Task: estimate the HSE06 result for Zn2PtBaSi in I4mm.
Answer: density of states within about 0.2 eV of the Fermi energy 0.333 states/eV per atom, isotropic shear modulus μ (Hill approximation) 29.11 GPa, polycrystalline Young's modulus (Hill) 76.96 GPa, elastic stiffness c11 112.1 GPa, elastic stiffness c12 34.09 GPa and elastic stiffness c13 61.71 GPa

Task: estimate the LDA result for Cu2ScCaGe2 in P-3m1.
Answer: density of states within about 0.2 eV of the Fermi energy 0.394 states/eV per atom

Task: estimate the r2SCAN+SOC result for Hf4VRu in P4/mmm (remark: not the ground state).
Answer: density of states within about 0.2 eV of the Fermi energy 0.849 states/eV per atom, largest on-site spin moment 2.149 Bohr magnetons and maximum absolute site-resolved orbital moment m_orb 0.077 Bohr magnetons

Q: What does r2SCAN+SOC give for InPt3 in P63/mmc?
A: The density of states within about 0.2 eV of the Fermi energy is 0.778 states/eV per atom and the energy relative to the Pm-3m phase is 53.74 meV per atom.

Q: What does PBEsol give for CuLa3 in P4/mmm?
A: The density of states within about 0.2 eV of the Fermi energy is 1.280 states/eV per atom, the mean carrier speed at the Fermi energy is 3.285 10⁵ m/s, the Drude plasma energy ħω_p averaged over directions is 4.585 eV, the ħω_p,ab is 4.831 eV, the c-axis Drude plasma frequency is 4.049 eV and the product of resistivity and electron mean free path, averaged over directions is 11.05 10⁻¹⁶ Ω m².

Q: What does LDA (VWN) give for Li7P in Fm-3m?
A: The density of states within about 0.2 eV of the Fermi energy is 0.401 states/eV per atom.

Task: estimate the PBEsol result for AuMoTi in P4/nmm.
Answer: density of states within about 0.2 eV of the Fermi energy 0.520 states/eV per atom, Drude plasma energy ħω_p averaged over directions 4.294 eV, ħω_p,ab 4.479 eV, c-axis Drude plasma frequency 3.897 eV, product of resistivity and electron mean free path, averaged over directions 13.03 10⁻¹⁶ Ω m² and in-plane ρλ product 12.27 10⁻¹⁶ Ω m²

Task: estimate the LDA result for TaMo2SiC4 in P3m1.
Answer: density of states within about 0.2 eV of the Fermi energy 0.127 states/eV per atom

Task: estimate the HSE12s result for AlPtZr in P-62m.
Answer: density of states within about 0.2 eV of the Fermi energy 0.228 states/eV per atom

Task: estimate the r²SCAN result for NbIr3 in P63/mmc.
Answer: density of states within about 0.2 eV of the Fermi energy 0.329 states/eV per atom

Task: estimate the HSE06 result for Cu3Si2 in C2/m.
Answer: density of states within about 0.2 eV of the Fermi energy 0.217 states/eV per atom

Q: What does LDA give for Ti2S3 in R-3m?
A: The density of states within about 0.2 eV of the Fermi energy is 0.408 states/eV per atom.

Q: What does r²SCAN give for Zn3Mg2Ca in P4/mmm?
A: The density of states within about 0.2 eV of the Fermi energy is 0.358 states/eV per atom.

Task: estimate the HSE06 result for ZnNaRb2F6 in Fm-3m (remark: doubtful: the average over energy may be far from the value at the Fermi level itself, and can even change the other way).
Answer: density of states within about 0.2 eV of the Fermi energy 0.660 states/eV per atom

Q: What does HSE06 give for TaNb2Cr2Mo in Cmmm (+1.2% biaxial strain in the (010) plane)?
A: The density of states within about 0.2 eV of the Fermi energy is 0.636 states/eV per atom, the strain energy per atom is 5.899 meV per atom and the mean in-plane stress (negative in compression) is 4.560 GPa.

Q: What does LDA+SOC give for MnSi2 in P6422 (at the lattice parameters of VSi2)?
A: The density of states within about 0.2 eV of the Fermi energy is 0.489 states/eV per atom, the largest on-site spin moment is 1.057 Bohr magnetons and the maximum absolute site-resolved orbital moment m_orb is 0.007 Bohr magnetons.

Q: What does rev-vdW-DF2 give for SnAgNiPd in I-4m2?
A: The density of states within about 0.2 eV of the Fermi energy is 0.495 states/eV per atom and the mean carrier speed at the Fermi energy is 7.204 10⁵ m/s.

Q: What does r2SCAN-L give for Pd2NbZr3 in P4/mmm?
A: The density of states within about 0.2 eV of the Fermi energy is 1.183 states/eV per atom.

Task: estimate the HSE06 result for Zn3PdRh2 in P4/mmm ((100) in-plane biaxial strain of +1%).
Answer: density of states within about 0.2 eV of the Fermi energy 0.291 states/eV per atom, strain energy per atom 1.902 meV per atom and mean in-plane stress (negative in compression) 2.190 GPa

Q: What does rVV10 give for NbHf2Se2Te4 in P3m1 (under uniaxial strain of +1.5% in the [11-20] direction, other dimensions fixed)?
A: The density of states within about 0.2 eV of the Fermi energy is 0.430 states/eV per atom, the strain energy per atom is 1.613 meV per atom and the uniaxial stress (+ tensile, − compressive) is 1.177 GPa.

Q: What does r²SCAN give for CuAuV2 in P4mm?
A: The density of states within about 0.2 eV of the Fermi energy is 1.145 states/eV per atom, the mean carrier speed at the Fermi energy is 2.460 10⁵ m/s, the Drude plasma energy ħω_p averaged over directions is 4.397 eV, the ħω_p,ab is 4.711 eV, the c-axis Drude plasma frequency is 3.690 eV and the product of resistivity and electron mean free path, averaged over directions is 8.231 10⁻¹⁶ Ω m².

Task: estimate the HSE06 result for Pb3Ge5 in Pmm2.
Answer: density of states within about 0.2 eV of the Fermi energy 0.117 states/eV per atom

Task: estimate the optB86b-vdW result for InCoIrLu in F-43m.
Answer: density of states within about 0.2 eV of the Fermi energy 0.454 states/eV per atom and mean carrier speed at the Fermi energy 2.995 10⁵ m/s

Q: What does SG4 give for B2 GaCo in Pm-3m (-1% [001] uniaxial strain) (remark: doubtful: the average over energy may be far from the value at the Fermi level itself, and can even change the other way)?
A: The density of states within about 0.2 eV of the Fermi energy is 0.685 states/eV per atom and the mean carrier speed at the Fermi energy is 2.690 10⁵ m/s.

Q: What does r2SCAN+D3(BJ) give for Zr3S3Se2Te in Cm ((001) in-plane biaxial strain of -1.5%)?
A: The density of states within about 0.2 eV of the Fermi energy is 0.084 states/eV per atom, the strain energy per atom is 5.130 meV per atom and the mean in-plane stress (negative in compression) is -2.093 GPa.

Q: What does r²SCAN give for Sc2NbZn in P4/mmm?
A: The density of states within about 0.2 eV of the Fermi energy is 0.823 states/eV per atom and the mean carrier speed at the Fermi energy is 3.113 10⁵ m/s.

Q: What does LDA give for CaCu in Cmcm (on the lattice of SrCu)?
A: The density of states within about 0.2 eV of the Fermi energy is 0.562 states/eV per atom and the mean carrier speed at the Fermi energy is 5.401 10⁵ m/s.

Task: estimate the PBEsol result for VNb2Hf2N5 in P3m1.
Answer: density of states within about 0.2 eV of the Fermi energy 0.354 states/eV per atom, isotropic shear modulus μ (Hill approximation) 192.7 GPa, polycrystalline Young's modulus (Hill) 475.5 GPa, elastic stiffness c11 540.6 GPa, elastic stiffness c12 180.5 GPa and elastic stiffness c13 121.1 GPa

Task: estimate the rev-vdW-DF2 result for La2PdZnAs2O2 in P-4m2 (+1.6% uniaxial strain along [100], other dimensions held).
Answer: density of states within about 0.2 eV of the Fermi energy 0.452 states/eV per atom

Task: estimate the PBEsol result for ScTi2Zn6 in P6/mmm (on the lattice of ScZr2Zn6).
Answer: density of states within about 0.2 eV of the Fermi energy 0.856 states/eV per atom

Task: estimate the r2SCAN+rVV10 result for V3Se2 in I4/mmm.
Answer: density of states within about 0.2 eV of the Fermi energy 0.605 states/eV per atom

Task: estimate the HSE06 result for InHfSc2C in P4/mmm (+0.5% [110] uniaxial strain).
Answer: density of states within about 0.2 eV of the Fermi energy 0.324 states/eV per atom, strain energy per atom 0.318 meV per atom and uniaxial stress (+ tensile, − compressive) 1.097 GPa